DFT (PBE) run on HgZnTe2 [P3m1] finished: volume = 33.5 Å^3/atom